Within r2SCAN shifted to the HSE06 gap+SOC, Cs4CaPb3F12 (Im-3m) is found to have an onset of direct absorption at 10 per μm of 4.62 eV, a direct absorption at 589 nm of 0.00 per μm and an efficiency of an ideal solar cell 0.5 μm thick by direct absorption of 0.7 %.
orthorhombic AgAuF₃ (silver gold fluoride) (Pmmn, orthorhombic) was studied in r2SCAN shifted to the HSE06 gap, where its onset of direct absorption at 10 per μm equals 2.08 eV and its efficiency of an ideal solar cell 0.5 μm thick by direct absorption equals 18.9 %.
Within r2SCAN shifted to the HSE06 gap, cubic Cs₂KRhF₆ (cesium potassium rhodium fluoride) (Fm3̄m, cubic) is found to have an onset of direct absorption at 10 per μm of 8.00 eV, a direct absorption at 589 nm of 0.00 per μm and an efficiency of an ideal solar cell 0.5 μm thick by direct absorption of 0.0 %.
CsCl-type KBr was studied in r2SCAN+rVV10 shifted to the HSE06 gap, where its onset of direct absorption at 10 per μm equals 6.34 eV, its direct absorption at 589 nm equals 0.00 per μm and its efficiency of an ideal solar cell 0.5 μm thick by direct absorption equals 0.0 %.
Within r2SCAN shifted to the HSE06 gap, Bi3Al5O12 (Ia-3d) is found to have an onset of direct absorption at 10 per μm of 4.74 eV, a direct absorption at 589 nm of 0.00 per μm and an efficiency of an ideal solar cell 0.5 μm thick by direct absorption of 0.0 %.
cubic Cs₄BrCl₃ (Pm3̄m, cubic) was studied in r2SCAN+rVV10 shifted to the HSE06 gap, where its onset of direct absorption at 10 per μm equals 6.47 eV, its direct absorption at 589 nm equals 0.00 per μm and its efficiency of an ideal solar cell 0.5 μm thick by direct absorption equals 0.0 %.
cubic Rb₃YF₆ (rubidium yttrium fluoride) (Fm3̄m, cubic) was studied in r2SCAN shifted to the HSE06 gap, where its onset of direct absorption at 10 per μm equals 9.12 eV, its direct absorption at 589 nm equals 0.00 per μm and its efficiency of an ideal solar cell 0.5 μm thick by direct absorption equals 0.0 %.
Within r2SCAN+U shifted to the HSE06 gap, cubic SrMnF₆ (strontium manganese fluoride) (Fm3̄m, cubic) is found to have an onset of direct absorption at 10 per μm of 6.61 eV, a direct absorption at 589 nm of 0.00 per μm and an efficiency of an ideal solar cell 0.5 μm thick by direct absorption of 0.0 %.
cubic Mg₃N₂ (magnesium nitride) (Ia3̄, cubic) was studied in r2SCAN shifted to the HSE06 gap, where its onset of direct absorption at 10 per μm equals 3.65 eV, its direct absorption at 589 nm equals 0.00 per μm and its efficiency of an ideal solar cell 0.5 μm thick by direct absorption equals 7.6 %.
cubic Cs₂PbZnCl₆ (cesium lead zinc chloride) (Fm3̄m, cubic) was studied in r2SCAN+rVV10 shifted to the HSE06 gap, where its onset of direct absorption at 10 per μm equals 4.38 eV, its direct absorption at 589 nm equals 0.00 per μm and its efficiency of an ideal solar cell 0.5 μm thick by direct absorption equals 0.0 %.
cubic NaI (sodium iodide) (Fm3̄m, cubic) was studied in r2SCAN+rVV10 shifted to the HSE06 gap, where its onset of direct absorption at 10 per μm equals 5.68 eV, its direct absorption at 589 nm equals 0.00 per μm and its efficiency of an ideal solar cell 0.5 μm thick by direct absorption equals 0.0 %.
Within r2SCAN shifted to the HSE06 gap, cubic K₂UZrO₆ (potassium uranium zirconium oxide) (Fm3̄m, cubic) is found to have an onset of direct absorption at 10 per μm of 4.52 eV, a direct absorption at 589 nm of 0.00 per μm and an efficiency of an ideal solar cell 0.5 μm thick by direct absorption of 0.0 %.